Calculated properties

At the optB88-vdW//rev-vdW-DF2 level, an adsorbed layer of ethylbenzene (PhEt) molecules on the (101̄5) face of Ru (1.35 nm² cell, PhEt: ethylbenzene) (remark: not checked against measurements; a forced packing, past saturation) shows an average chemisorption or physisorption energy per adsorbate at 4.4 per nm², negative if bound of -0.38 eV. At the r2SCAN+rVV10//rev-vdW-DF2 level, an adsorbed layer of ethylbenzene (PhEt) molecules on the (321) face of Mo (1.11 nm² cell, PhEt: ethylbenzene) (remark: not checked against measurements) shows an average chemisorption or physisorption energy per adsorbate at 0.9 per nm², negative if bound of -2.95 eV, an average chemisorption or physisorption energy per adsorbate at 1.8 per nm², negative if bound of -2.92 eV, an average chemisorption or physisorption energy per adsorbate at 2.7 per nm², negative if bound of -2.21 eV and an average chemisorption or physisorption energy per adsorbate at 3.6 per nm², negative if bound of -1.69 eV.